## GdAg2 (#139)
DFT-PBE results
shear modulus: 26 GPa
Young's modulus: 68 GPa

## LuCrB4 (#65)
DFT (r2SCAN) results
shear modulus: 217.3 GPa
Young's modulus: 486 GPa

## Th4Pa3Re3 (#186)
DFT (r2SCAN) results
shear modulus: 31 GPa
Young's modulus: 84 GPa

## TaCoB (#189)
DFT-PBE results
shear modulus: 152.2 GPa
Young's modulus: 386 GPa

## LaPd2Ga (#63)
DFT-PBE results
shear modulus: 26 GPa
Young's modulus: 71 GPa

## Tm2Mg3S5 (#166)
DFT-PBE results
shear modulus: 48 GPa
Young's modulus: 121 GPa

## Al(OH)F2 (#15)
DFT (r2SCAN) results
shear modulus: 75 GPa
Young's modulus: 165 GPa

## Hf2NiP2 (#194)
DFT (r2SCAN) results
shear modulus: 95.3 GPa
Young's modulus: 243 GPa